| Crystal | Symmetry | System | Theory | Remark | Isotropic hyperfine interaction with the ²⁹Si nucleus [MHz] | Axial component b of the ²⁹Si hyperfine tensor (A∥ = a + 2b) [MHz] |
|---|---|---|---|---|---|---|
| diamond cubic silicon | - | Mn–Au complex (Mnᵢ–Au(Si)), charge +1, spin 3/2, about C3v symmetry, nucleus: Si with 4 Si at 2.34 to 2.42 Å and 1 Mn at 2.51 Å, 2.51 Å from the atom with the most spin, mean of 3 alike | PBEsol on HSE06 geometries | may be spin-contaminated; sensitive to the k-mesh; the isotropic part lacks core polarization | 2.23 | 2.11 |
| 4H-silicon carbide | - | S–N complex (SC–NC), 4H polytype, charge 0, spin 1/2, on the hexagonal site of C and the quasi-cubic site of C, about Cs symmetry, nucleus: Si with 4 C at 1.88 to 1.90 Å, 2.75 Å from the atom with the most spin, mean of 2 alike | DD-PBE0 on HSE06 geometries | probably depends on the cell's size; the isotropic part lacks core polarization | -10.0 | -1.95 |
| beta-silicon nitride | P6₃/m | substitutional Ag impurity at the Si site (AgSi), charge -1, spin 1, about Cs symmetry, nucleus: Si with 4 N at 1.67 to 1.74 Å, 3.2 Å from the atom with the most spin | PBEsol on HSE06 geometries | the isotropic part lacks core polarization | 3.53 | -0.88 |
| sinoite (disilicon dinitride oxide) | - | substitutional Sc impurity at the Si site (ScSi), charge 0, spin 1/2, about C1 symmetry, nucleus: Si with 1 O at 1.61 Å and 3 N at 1.71 to 1.75 Å, 1.75 Å from the atom with the most spin | HSE06 | the isotropic part lacks core polarization | 27.1 | 0.19 |
| α-quartz silicon dioxide | - | Hf–F complex (HfSi–FO), charge 0, spin 1/2, about C1 symmetry, nucleus: Si with 3 O at 1.61 to 1.62 Å, with the most spin | HSE06 | this charge is never the stable one; the isotropic part lacks core polarization | -732 | -42.2 |